formula & case & theory & remark & result \\
\hline
GaAs & missing As atom, charge 0, spin 1/2, about Cs symmetry, nucleus: As with 4 Ga at 2.44 to 2.48 Å, 2.48 Å from the atom with the most spin, mean of 2 alike & PBEsol on HSE06 geometries & this charge is never the stable one; the isotropic part lacks core polarization; in a test radical the isotropic part was over 25% off the all-electron value & isotropic part of the ⁷⁵As hyperfine interaction 111 MHz; axial hyperfine interaction parameter b for ⁷⁵As (where A∥ = a + 2b) 15.5 MHz \\
W(110)–amorphous SiO$_{2}$–W(110) junction with O added at an areal density of 1.8 nm⁻² & O atom (bonded to 1 Si at 1.61 Å and 1 W at 1.95 Å with an angle of 135°; 2.2 Å into the amorphous SiO2 from the electrode's outer plane) in a stack & r2SCAN & one small model of the interface; the stack has a lower, rebuilt form & Bader charge on O in the ground state -1.45 e; change in the atom's electron count on creating its core hole, for bands within about 1 eV of the Fermi level -0.03 \\
the reaction CH3CCHC* → CH2CCHC* + H* on Al-terminated θ-CuAl2(001) & - & rev-vdW-DF2 & not checked against measurements; the surface itself rearranges & reaction energy at infinite separation of the adsorbed species 0.55 eV \\
α-Al$_{2}$O$_{3}$ & Sr at the Al position & DD-RSH-CAM & a lower state may be missing; a charge may not be stable; this method missed its lab check on levels & 0–0 transition energy for electron capture starting from charge state 0 7.49 eV; E$_{rel}$ (e⁻ capture at q = 0) 1.95 eV; mean energy of the phonons coupled to electron capture by a center of charge 0 93 meV; lower-bound Huang-Rhys factor for capture of an electron by the defect with charge 0 21.0; classical ΔE$_{b}$ for nonradiative electron capture at charge 0 3.93 eV; E$_{em}$ (radiative e⁻ capture, initial charge 0) 5.54 eV \\